r²SCAN ΔSCF on r²SCAN+rVV10 geometries gives a surface As atom (bonded to 3 In, and to Si of the adsorbate; 0.3 Å below the adsorbate-free surface's top heavy atom) beside the adsorbed product of the step SiMe3(NMe2) → SiMe3* + NMe2* on pristine InAs (110) facet (adsorption density 0.64 nm⁻²) (remark: its lab check passed, but had no case like this; the product may have lower forms) a ΔEB(As 3d5/2) relative to the substrate line of 0.20 eV, an initial-state part of BE(As 3d5/2) − BE(substrate As 3d5/2) of -0.06 eV and a final-state (screening) contribution to the As 3d5/2 binding energy shift from the substrate line of 0.26 eV.